Simulation summary

compound	symmetry	case	method	remark	distance from the P atom to its nearest neighbour, Si (charge -3) [Å]	displacement of the P atom from the lattice site (charge -3) [Å]
Si2ON2	Cmc21	P on N's site	r²SCAN	this charge state isn't settled	2.10	2.32